DFT results

Sr5Bi2Te2 (Cmcm, no. 63)
functional: r2SCAN+rVV10
bulk modulus: 29 GPa

ordered In1.5Al0.5O3(010) slab (Pna2_1, no. 33)
functional: r²SCAN
surface formation energy: 1.4 J m-2

Ag24(CO4)(AsO4)6(SO4) (R3, no. 146)
functional: HSE
mean atomic volume: 15 Å³ per atom

LuNiAs (Pnma, no. 62)
functional: r²SCAN
net spin moment: 0.0 μB per atom

BaZnIn6 (P4/mmm), (112) surface
functional: r²SCAN
surface formation energy: 0.6 J m-2

Pr2Ge2O7 (Fd-3m, no. 227)
functional: r²SCAN
remark: 4f levels left out
calculated E_gap: 3.1 eV

BiTe (R-3m, no. 166)
functional: r²SCAN
calculated E_gap: 0.0 eV

calcium ferrite-type CaAl2O4 (Pnma, no. 62), F_i defect
functional: r2SCAN, against HSE06's band edges
donor level below the CBM: 3.91 eV
EA − EV: 2.84 eV
deepest defect level measured from the nearest band edge: 2.84 eV

monoclinic GaTe (C2/m)
functional: the study of doping limits (r2SCAN+rVV10, against HSE06's band edges)
E_pin(p-type) − E_VBM: -0.69 eV
n-type dopability limit below the conduction-band minimum (CBM): 0.10 eV

tetragonal scheelite BiVO4, Ca_Bi defect
functional: r2SCAN, against HSE06's band edges
donor level below the CBM: 3.02 eV
EA − EV: 0.27 eV
deepest defect level measured from the nearest band edge: 0.27 eV

Ba3In2O6 (R-3c, no. 167)
functional: r²SCAN
ρ_calc: 6.67 g/cm^3
E_hull (compound itself excluded from the hull): -34 meV per atom
cohesive energy of the solid: 4.97 eV atom⁻¹

Li2Mg22N7F25 (P4/mmm, no. 123)
functional: r2SCAN+rVV10
ρ_calc: 3.17 g/cm^3
E_hull (compound itself excluded from the hull): 39 meV per atom
cohesive energy of the solid: 4.66 eV atom⁻¹

InAsO4 (Cmcm)
functional: G0W0 from r2SCAN
quasi-particle gap from single-shot GW: 4.36 eV

Zr3Ir4Si4 (Immm)
functional: DFT-LDA
bulk modulus: 234 GPa

Ac2MgGeO6 (R32, no. 155)
functional: HSE
calculated minimum direct energy gap: 3.88 eV
calculated band gap including spin-orbit coupling: 3.76 eV
ρ_calc: 8.78 g/cm^3
E_hull (compound itself excluded from the hull): 60 meV per atom

Hg2Mo3IBr7 (P-1, no. 2)
functional: r2SCAN+rVV10
ρ_calc: 5.94 g/cm^3
cohesive energy of the solid: 3.03 eV atom⁻¹